Task: estimate the HSE06 result for the H$_{\mathrm{i}}$–V$_{\mathrm{In}}$ pair in IGZO (P2/m) (compositionally ordered alloy) (remark: the host may rearrange around v_In–H_i(0); the host may rearrange around v_In(0)).
Answer: E$_{bind}$ (> 0 is attractive) for neutral pair from neutral constituents 3.19 eV

Task: estimate the PBE0 result for the Zr$_{\mathrm{Al}}$–C$_{\mathrm{Al}}$ pair in alpha-alumina.
Answer: E$_{bind}$ (> 0 is attractive) for C$_{\mathrm{Al}}^{+}$ + Zr$_{\mathrm{Al}}^{+}$ ⇌ (C$_{\mathrm{Al}}$–Zr$_{\mathrm{Al}}$)$^{2+}$ 0.66 eV

Q: What does r2SCAN give for the V$_{\mathrm{Hf}}$–Nb$_{\mathrm{Hf}}$ pair in monoclinic hafnium oxide (remark: Nb_Hf–v_Hf can rearrange into a lower defect; v_Hf(-4) may not be converged)?
A: The E$_{bind}$ (> 0 is attractive) for Nb$_{\mathrm{Hf}}^{+}$ + V$_{\mathrm{Hf}}^{4-}$ ⇌ (Nb$_{\mathrm{Hf}}$–V$_{\mathrm{Hf}}$)$^{3-}$ is 1.34 eV.

Task: estimate the HSE06 result for N on C's site next to interstitial H in 3C-SiC (F-43m).
Answer: E$_{bind}$ (> 0 is attractive) for N$_{\mathrm{C}}^{+}$ + H$_{\mathrm{i}}^{+}$ ⇌ (N$_{\mathrm{C}}$–H$_{\mathrm{i}}$)$^{2+}$ -0.43 eV and E$_{bind}$ (> 0 is attractive) for N$_{\mathrm{C}}^{+}$ + H$_{\mathrm{i}}^{-}$ ⇌ (N$_{\mathrm{C}}$–H$_{\mathrm{i}}$)$^{0}$ 0.66 eV

Q: What does HSE06 give for the Si$_{\mathrm{Ga}}$–O$_{\mathrm{As}}$ pair in zinc blende gallium arsenide?
A: The E$_{bind}$ (> 0 is attractive) for Fermi level at the valence band maximum is 0.17 eV, the E$_{bind}$ (> 0 is attractive) for Fermi level in the middle of the gap is 0.31 eV and the E$_{bind}$ (> 0 is attractive) for neutral pair from neutral constituents is 1.35 eV.

Task: estimate the r2SCAN result for the Si$_{\mathrm{Hf}}$–Si$_{\mathrm{Hf}}$ pair in ordered Hf$_{0.5}$Zr$_{0.5}$O$_{2}$ (Pc) (compositionally ordered alloy) (remark: the host may rearrange around Si_Hf–Si_Hf(+2)).
Answer: E$_{bind}$ (> 0 is attractive) for Si$_{\mathrm{Hf}}^{+}$ + Si$_{\mathrm{Hf}}^{+}$ ⇌ (Si$_{\mathrm{Hf}}$–Si$_{\mathrm{Hf}}$)$^{2+}$ 0.97 eV

Task: estimate the r2SCAN result for the N$_{\mathrm{i}}$–Sn$_{\mathrm{Si}}$ pair in c-silicon.
Answer: E$_{bind}$ (> 0 is attractive) for Sn$_{\mathrm{Si}}^{0}$ + N$_{\mathrm{i}}^{+}$ ⇌ (Sn$_{\mathrm{Si}}$–N$_{\mathrm{i}}$)$^{+}$ 0.53 eV, E$_{bind}$ (> 0 is attractive) for Sn$_{\mathrm{Si}}^{0}$ + N$_{\mathrm{i}}^{0}$ ⇌ (Sn$_{\mathrm{Si}}$–N$_{\mathrm{i}}$)$^{0}$ 0.40 eV and E$_{bind}$ (> 0 is attractive) for Sn$_{\mathrm{Si}}^{0}$ + N$_{\mathrm{i}}^{-}$ ⇌ (Sn$_{\mathrm{Si}}$–N$_{\mathrm{i}}$)$^{-}$ 0.17 eV

Q: What does HSE06 give for the F$_{\mathrm{O}}$–F$_{\mathrm{O}}$ pair in rhombohedral lanthanum aluminate?
A: The E$_{bind}$ (> 0 is attractive) for Fermi level at the valence band maximum is -0.20 eV, the E$_{bind}$ (> 0 is attractive) for Fermi level in the middle of the gap is -0.20 eV, the E$_{bind}$ (> 0 is attractive) for Fermi level at the conduction band minimum is -0.20 eV and the E$_{bind}$ (> 0 is attractive) for neutral pair from neutral constituents is -0.20 eV.

Q: What does r2SCAN give for the Sn$_{\mathrm{Ga}}$–Mg$_{\mathrm{Ga}}$ pair in hexagonal gallium nitride?
A: The E$_{bind}$ (> 0 is attractive) for Mg$_{\mathrm{Ga}}^{-}$ + Sn$_{\mathrm{Ga}}^{+}$ ⇌ (Mg$_{\mathrm{Ga}}$–Sn$_{\mathrm{Ga}}$)$^{0}$ is 0.48 eV.

Q: What does HSE06 give for the V$_{\mathrm{O}}$–C$_{\mathrm{O}}$ pair in monoclinic gallium oxide?
A: The E$_{bind}$ (> 0 is attractive) for Fermi level in the middle of the gap is -0.27 eV, the E$_{bind}$ (> 0 is attractive) for Fermi level at the conduction band minimum is 0.68 eV and the E$_{bind}$ (> 0 is attractive) for neutral pair from neutral constituents is 0.49 eV.

Task: estimate the PBE0 result for F on O's site next to Si on Ge's site in rutile GeO2 (P42/mnm).
Answer: E$_{bind}$ (> 0 is attractive) for F$_{\mathrm{O}}^{+}$ + Si$_{\mathrm{Ge}}^{0}$ ⇌ (F$_{\mathrm{O}}$–Si$_{\mathrm{Ge}}$)$^{+}$ 0.12 eV

Task: estimate the PBE0 result for the Mo$_{\mathrm{In}}$–Hf$_{\mathrm{In}}$ pair in c-indium oxide.
Answer: E$_{bind}$ (> 0 is attractive) for Hf$_{\mathrm{In}}^{+}$ + Mo$_{\mathrm{In}}^{2+}$ ⇌ (Hf$_{\mathrm{In}}$–Mo$_{\mathrm{In}}$)$^{3+}$ -0.64 eV and E$_{bind}$ (> 0 is attractive) for Hf$_{\mathrm{In}}^{+}$ + Mo$_{\mathrm{In}}^{+}$ ⇌ (Hf$_{\mathrm{In}}$–Mo$_{\mathrm{In}}$)$^{2+}$ -0.30 eV

Task: estimate the HSE06 result for N on O's site next to Ti on Zr's site in monoclinic ZrO2 (P21/c) (remark: N_O–Ti_Zr(+5) may not be converged).
Answer: E$_{bind}$ (> 0 is attractive) for N$_{\mathrm{O}}^{5+}$ + Ti$_{\mathrm{Zr}}^{0}$ ⇌ (N$_{\mathrm{O}}$–Ti$_{\mathrm{Zr}}$)$^{5+}$ 0.93 eV

Task: estimate the HSE06 result for the V$_{\mathrm{W}}$–N$_{\mathrm{Se}}$ pair in 2H-tungsten diselenide.
Answer: E$_{bind}$ (> 0 is attractive) for Fermi level in the middle of the gap -0.32 eV and E$_{bind}$ (> 0 is attractive) for Fermi level at the conduction band minimum -0.79 eV

Task: estimate the HSE06 result for the C$_{\mathrm{i}}$–S$_{\mathrm{C}}$ pair in carbon (Fd$\bar{3}$m) (remark: the host may rearrange around S_C–C_i(-1)).
Answer: E$_{bind}$ (> 0 is attractive) for S$_{\mathrm{C}}^{0}$ + C$_{\mathrm{i}}^{-}$ ⇌ (S$_{\mathrm{C}}$–C$_{\mathrm{i}}$)$^{-}$ 5.61 eV

Task: estimate the HSE06 result for the Sr$_{\mathrm{La}}$–Hf$_{\mathrm{La}}$ pair in A-lanthanum oxide.
Answer: E$_{bind}$ (> 0 is attractive) for Hf$_{\mathrm{La}}^{+}$ + Sr$_{\mathrm{La}}^{0}$ ⇌ (Hf$_{\mathrm{La}}$–Sr$_{\mathrm{La}}$)$^{+}$ 0.47 eV and E$_{bind}$ (> 0 is attractive) for Hf$_{\mathrm{La}}^{+}$ + Sr$_{\mathrm{La}}^{-}$ ⇌ (Hf$_{\mathrm{La}}$–Sr$_{\mathrm{La}}$)$^{0}$ 0.20 eV

Q: What does HSE06 give for the H$_{\mathrm{i}}$–V$_{\mathrm{Si}}$ pair in low quartz (silica) (remark: v_Si(-3) may not be converged)?
A: The E$_{bind}$ (> 0 is attractive) for V$_{\mathrm{Si}}^{3-}$ + H$_{\mathrm{i}}^{+}$ ⇌ (V$_{\mathrm{Si}}$–H$_{\mathrm{i}}$)$^{2-}$ is 5.62 eV.

Task: estimate the HSE06 result for the V$_{\mathrm{O}}$–F$_{\mathrm{O}}$ pair in bromellite (beryllium oxide) (remark: F_O–v_O(-2) has rearranged away from the named sites).
Answer: E$_{bind}$ (> 0 is attractive) for F$_{\mathrm{O}}^{-}$ + V$_{\mathrm{O}}^{-}$ ⇌ (F$_{\mathrm{O}}$–V$_{\mathrm{O}}$)$^{2-}$ 1.46 eV

Task: estimate the HSE06 result for C on S's site next to W on Mo's site in 2H-MoS2 (P63/mmc).
Answer: E$_{bind}$ (> 0 is attractive) for C$_{\mathrm{S}}^{0}$ + W$_{\mathrm{Mo}}^{0}$ ⇌ (C$_{\mathrm{S}}$–W$_{\mathrm{Mo}}$)$^{0}$ 0.01 eV and E$_{bind}$ (> 0 is attractive) for C$_{\mathrm{S}}^{-}$ + W$_{\mathrm{Mo}}^{0}$ ⇌ (C$_{\mathrm{S}}$–W$_{\mathrm{Mo}}$)$^{-}$ 0.00 eV

Task: estimate the HSE06 result for C on B's site next to interstitial H in BN (F-43m).
Answer: E$_{bind}$ (> 0 is attractive) for Fermi level at the valence band maximum -0.66 eV, E$_{bind}$ (> 0 is attractive) for Fermi level in the middle of the gap 1.01 eV, E$_{bind}$ (> 0 is attractive) for Fermi level at the conduction band minimum 2.18 eV and E$_{bind}$ (> 0 is attractive) for neutral pair from neutral constituents 4.42 eV

Task: estimate the HSE06 result for the Mg$_{\mathrm{Zn}}$–Li$_{\mathrm{Zn}}$ pair in wurtzite zinc oxide (remark: Li_Zn probably holds its hole too weakly here).
Answer: E$_{bind}$ (> 0 is attractive) for Li$_{\mathrm{Zn}}^{-}$ + Mg$_{\mathrm{Zn}}^{0}$ ⇌ (Li$_{\mathrm{Zn}}$–Mg$_{\mathrm{Zn}}$)$^{-}$ -0.01 eV

Q: What does PBE0 give for the Si$_{\mathrm{Hf}}$–La$_{\mathrm{Hf}}$ pair in zircon-type hafnium silicate?
A: The E$_{bind}$ (> 0 is attractive) for La$_{\mathrm{Hf}}^{-}$ + Si$_{\mathrm{Hf}}^{+}$ ⇌ (La$_{\mathrm{Hf}}$–Si$_{\mathrm{Hf}}$)$^{0}$ is 0.81 eV, the E$_{bind}$ (> 0 is attractive) for La$_{\mathrm{Hf}}^{-}$ + Si$_{\mathrm{Hf}}^{0}$ ⇌ (La$_{\mathrm{Hf}}$–Si$_{\mathrm{Hf}}$)$^{-}$ is 0.34 eV, the E$_{bind}$ (> 0 is attractive) for La$_{\mathrm{Hf}}^{-}$ + Si$_{\mathrm{Hf}}^{-}$ ⇌ (La$_{\mathrm{Hf}}$–Si$_{\mathrm{Hf}}$)$^{2-}$ is 0.11 eV and the E$_{bind}$ (> 0 is attractive) for La$_{\mathrm{Hf}}^{-}$ + Si$_{\mathrm{Hf}}^{2-}$ ⇌ (La$_{\mathrm{Hf}}$–Si$_{\mathrm{Hf}}$)$^{3-}$ is -0.33 eV.

Task: estimate the PBE0 result for the V$_{\mathrm{N}}$–Mg$_{\mathrm{Si}}$ pair in beta-silicon nitride (P6$_{3}$/m).
Answer: E$_{bind}$ (> 0 is attractive) for Mg$_{\mathrm{Si}}^{0}$ + V$_{\mathrm{N}}^{+}$ ⇌ (Mg$_{\mathrm{Si}}$–V$_{\mathrm{N}}$)$^{+}$ 3.80 eV, E$_{bind}$ (> 0 is attractive) for Mg$_{\mathrm{Si}}^{2-}$ + V$_{\mathrm{N}}^{+}$ ⇌ (Mg$_{\mathrm{Si}}$–V$_{\mathrm{N}}$)$^{-}$ 3.12 eV, E$_{bind}$ (> 0 is attractive) for Mg$_{\mathrm{Si}}^{2-}$ + V$_{\mathrm{N}}^{0}$ ⇌ (Mg$_{\mathrm{Si}}$–V$_{\mathrm{N}}$)$^{2-}$ 1.61 eV and E$_{bind}$ (> 0 is attractive) for Mg$_{\mathrm{Si}}^{2-}$ + V$_{\mathrm{N}}^{-}$ ⇌ (Mg$_{\mathrm{Si}}$–V$_{\mathrm{N}}$)$^{3-}$ -0.28 eV

Q: What does HSE06 give for La on Ca's site next to O on F's site in CaF2 (Fm-3m) (remark: the host may rearrange around La_Ca–O_F(-2); the host may rearrange around La_Ca(-2); some electrons of La_Ca(-2) may be the host's own; a lower state of La_Ca(-2) may be missing)?
A: The E$_{bind}$ (> 0 is attractive) for Fermi level at the conduction band minimum is -0.04 eV.

Q: What does PBE0 give for the Zn$_{\mathrm{Al}}$–Ga$_{\mathrm{Al}}$ pair in 2H-aluminum nitride?
A: The E$_{bind}$ (> 0 is attractive) for Ga$_{\mathrm{Al}}^{0}$ + Zn$_{\mathrm{Al}}^{+}$ ⇌ (Ga$_{\mathrm{Al}}$–Zn$_{\mathrm{Al}}$)$^{+}$ is 0.02 eV, the E$_{bind}$ (> 0 is attractive) for Ga$_{\mathrm{Al}}^{0}$ + Zn$_{\mathrm{Al}}^{0}$ ⇌ (Ga$_{\mathrm{Al}}$–Zn$_{\mathrm{Al}}$)$^{0}$ is 0.00 eV and the E$_{bind}$ (> 0 is attractive) for Ga$_{\mathrm{Al}}^{0}$ + Zn$_{\mathrm{Al}}^{-}$ ⇌ (Ga$_{\mathrm{Al}}$–Zn$_{\mathrm{Al}}$)$^{-}$ is -0.02 eV.

Task: estimate the HSE06 result for the V$_{\mathrm{Al}}$–Be$_{\mathrm{Al}}$ pair in cubic aluminum arsenide (remark: Be_Al–v_Al can rearrange into a lower defect; v_Al can rearrange into a lower defect).
Answer: E$_{bind}$ (> 0 is attractive) for Be$_{\mathrm{Al}}^{-}$ + V$_{\mathrm{Al}}^{-}$ ⇌ (Be$_{\mathrm{Al}}$–V$_{\mathrm{Al}}$)$^{2-}$ -0.17 eV, E$_{bind}$ (> 0 is attractive) for Be$_{\mathrm{Al}}^{-}$ + V$_{\mathrm{Al}}^{2-}$ ⇌ (Be$_{\mathrm{Al}}$–V$_{\mathrm{Al}}$)$^{3-}$ -0.44 eV and E$_{bind}$ (> 0 is attractive) for Be$_{\mathrm{Al}}^{-}$ + V$_{\mathrm{Al}}^{3-}$ ⇌ (Be$_{\mathrm{Al}}$–V$_{\mathrm{Al}}$)$^{4-}$ -1.12 eV

Q: What does HSE06 give for the Sn$_{\mathrm{Ge}}$–As$_{\mathrm{Si}}$ pair in zinc blende Si$_{0.5}$Ge$_{0.5}$ (compositionally ordered alloy) (remark: As_Si–Sn_Ge(+1) can rearrange into a lower defect; Sn_Ge(0) can rearrange into a lower defect)?
A: The E$_{bind}$ (> 0 is attractive) for As$_{\mathrm{Si}}^{+}$ + Sn$_{\mathrm{Ge}}^{0}$ ⇌ (As$_{\mathrm{Si}}$–Sn$_{\mathrm{Ge}}$)$^{+}$ is 0.13 eV.

Q: What does HSE06 give for the Na$_{\mathrm{Sn}}$–Ga$_{\mathrm{Sn}}$ pair in α-tin monoxide (P4/nmm)?
A: The E$_{bind}$ (> 0 is attractive) for Ga$_{\mathrm{Sn}}^{+}$ + Na$_{\mathrm{Sn}}^{-}$ ⇌ (Ga$_{\mathrm{Sn}}$–Na$_{\mathrm{Sn}}$)$^{0}$ is 0.35 eV and the E$_{bind}$ (> 0 is attractive) for Ga$_{\mathrm{Sn}}^{-}$ + Na$_{\mathrm{Sn}}^{-}$ ⇌ (Ga$_{\mathrm{Sn}}$–Na$_{\mathrm{Sn}}$)$^{2-}$ is -0.09 eV.

Q: What does HSE06 give for the Zr$_{\mathrm{Sc}}$–N$_{\mathrm{O}}$ pair in cubic scandium oxide (Ia$\bar{3}$) (remark: N_O–Zr_Sc(+5) has rearranged away from the named sites; N_O–Zr_Sc(+5) may not be converged)?
A: The E$_{bind}$ (> 0 is attractive) for Fermi level at the host's own trapped hole's level is -1.20 eV.